Within HSE06, Pt₂Pd₈Bi in P1̄ is found to have a density of states within about 0.4 eV of the Fermi level of 0.826 states/eV per atom.

A Zn-on-In substitution in Hf₁₀In₃Sb₃ in P6̄2m (1 of 6 replaced) was studied in r2SCAN+SOC, where its density of states within about 0.4 eV of the Fermi level equals 0.576 states/eV per atom.

Within r2SCAN, a neutral missing P atom (5-fold site) in Sr₂ScPd₇P₃ in I4̄m2 (supercell of 26 atoms) is found to have a density of states within about 0.4 eV of the Fermi level of 0.406 states/eV per atom.

Within PBEsol, a Cd-on-Pd substitution in Pt₅Pd in P4/mmm (1 of 4 replaced) is found to have a density of states within about 0.4 eV of the Fermi level of 1.438 states/eV per atom.